Computed values

At the DFT-r2SCAN level, interstitial O in amorphous Ga-Zn oxide (Ga:Zn = 1:1) (at a site where it rests at charge 0 as a peroxide ion, with O bonded to Ga at 1.91 Å, Zn at 2.00 Å, and O bonded to Ga at 1.89 Å, Zn at 2.32 Å) (remark: a learned potential made the glass; not checked against measurements, and a related check on crystals missed; the RPA puts such levels lower in energy; one site in one model) shows a transition level (2−/0) below Ec of 1.25 eV.